DFT results

According to PBEsol (partly with r²SCAN force constants) + T-matrix and Boltzmann transport, an interstitial F atom in zinc-blende GeSi (ordered model, charge -1, no free-carrier scattering, 1e20 defects/cm³, 300 K, relaxation-time approximation) (remark: the same calculation in r2SCAN missed its lab check on dopants that give free carriers; the real, disordered material conducts heat much less well) has a phonon frequency (below which 50% of the heat is carried) of 1.6 THz and a phonon mean free path (below which 50% of the heat is carried) of 930 nm.
According to r²SCAN+rVV10, SiCl₂/hydroxylated α-Al₂O₃(0001), bridging OH density 15.3 nm⁻² (coverage 0.73 per nm², intact) has a shortest bond from adsorbate Si to surface O of 1.80 Å, a shortest hydrogen bond (O-H···Cl, from the surface's H to the acceptor) of 2.32 Å and a largest change in Si-Cl bond length on adsorption of 0.106 Å.
According to rev-vdW-DF2, SiI3N(CH3)2 adsorbed on Si-terminated ZrSi2(021) (axes c < a < b) (remark: some starts fell apart, so it may be short-lived) has a zero-point energy change on adsorption of 0 eV, a net Bader charge on the adsorbate of -0.13 e, a work function change on adsorption (one adsorbate per 0.92 nm²) of -0.74 eV and a highest harmonic wavenumber of the adsorbate of 3018 cm-1.
According to ωB97M-V//ωB97X-D3(BJ), the gas-phase dissociation HfMe(NMe2) → HfMe + NMe2 (remark: not checked against measurements; the spin-orbit correction may lower a closed shell slightly too much) has a bond dissociation energy at 0 K of 3.92 eV.
At the RPBE//rev-vdW-DF2 level, cyclo[BBB]* ring opening to BBB* over Ir(211) (remark: no saddle, as the path falls straight to the products; the top lies below the separated reactants or products) shows an energy of the proposed path's top above the adsorbed reactant of -0.01 eV.
At the PBEsol ΔSCF on r²SCAN+rVV10 geometries level, a C atom (in C4H10AlO; bonded to 3 H and C; one of 2 alike) of reacted AlMe2(OiPr) (split into C4H10AlFO (with F from the slab, on F) and CH3 (on Si)) on β-Si3N4(0001) with 6.0 F and 6.0 NH per nm² (coverage 0.67 per nm²) (remark: its lab check passed, but had no case like this; other products may be lower) shows a core-level C 1s binding energy (from the vacuum level of the adsorbate-free surface, calibrated to one measured line) of 289.46 eV.
According to rev-vdW-DF2 on r²SCAN+rVV10 geometries, isolated Mg atom on suspended pristine graphene (remark: the same calculation in r2SCAN+rVV10 missed its lab check) has a binding energy (at its deepest site, against the free atom, positive if bound) of 0.15 eV and an energy relative to the free atom (at the transition state for passing through) of 9.90 eV.
At the r²SCAN+rVV10 level, the band of the rock of CH3 bonded to C (mixed with the C-C stretch of CH3 bonded to C; the 3rd highest in wavenumber of 4 such; 6 modes per cell) at the reacting site after the step O-H* + Mo(NtBu)2(NMe2)2 → O-Mo(NtBu)2(NMe2)* + HNMe2 on OH-terminated α-cristobalite SiO₂(101) with 4.9 single Si-OH groups per nm² (1.6 nm² cell) (remark: not checked against measurements; the product may have lower forms) shows an infrared intensity (per cell, field normal to the surface) of 1.1 km/mol.
At the B2GP-PLYP-D3(BJ)//ωB97X-D3(BJ) level, the gas-phase dissociative ionization e⁻ + SiHMe(OEt) → SiMe(OEt)⁺ + H + 2 e⁻ (remark: not checked against measurements) shows a thermochemical threshold energy at 0 K of 9.96 eV.
At the PBE0-D3(BJ) level, gaseous WCl4(NMe2)2 shows a W-Cl distance (centre to ligand) of 2.333 Å, a W-N distance (centre to ligand) of 1.970 Å, an intrinsic atomic orbital charge on the central W of 1.40 e and a Bader charge on the central W of 2.58 e.
According to harmonic transition-state theory on optB88-vdW//rev-vdW-DF2, CH₃C* + O* → CH₂C* + OH* on Rh(111) (remark: the same calculation in rev-vdW-DF2 missed its lab check on barriers) has a log10 of the forward rate constant in s⁻¹ (200 °C, per site at unit coverages) of -1.7, a log10 of the forward rate constant in s⁻¹ (300 °C, per site at unit coverages) of 0.8, a log10 of the forward rate constant in s⁻¹ (400 °C, per site at unit coverages) of 2.6 and a log10 of the backward rate constant in s⁻¹ (300 °C, per site at unit coverages) of 5.7.
According to r²SCAN-D4//ωB97X-D3(BJ), gaseous SnOI2 (name: diiodooxotin) (remark: not checked against measurements) has a vertical ionization energy of 9.37 eV, an adiabatic ionization energy of 9.01 eV and an adiabatic electron affinity of 3.08 eV.
At the optB88-vdW//rev-vdW-DF2 level, Ni(CO) on Ni/Si-terminated NiSi(111) with 13.0 preadsorbed Si atoms per nm² (1.16 nm² cell) (remark: the same calculation in rev-vdW-DF2 missed its lab check on clean surfaces) shows a formation energy (against Ni(s), CH4(g), H2O(g) and H2(g)) of 1.03 eV and a change in adsorption energy from the clean surface (positive if weaker) of 0.69 eV.
At the rev-vdW-DF2 level, Ru(acac)3 adsorbed on Ru(0001), with a full layer of H in fcc hollows (coverage 0.63 per nm², intact) (remark: not checked against measurements) shows an adsorption energy (negative if bound) of -0.74 eV.
According to HSE06 hybrid DFT, Si-site C near the boundary between SiO₂ and polar-face 4H-SiC (3.2 Å into the 4H-SiC from interface 1, the Si face, (0001), of 4H-SiC against SiO2, at a site bonded to 4 C) (remark: one site in one model; shallow levels aren't counted) has a stable charge across the gap of 4H-SiC of 0.00 e.
At the rev-vdW-DF2 level, N adsorbed on Pt(111) (2.1 N atoms/nm², most stable site) shows a largest displacement of a host atom of 0.14 Å and a strain energy of the host lattice of 0.22 eV.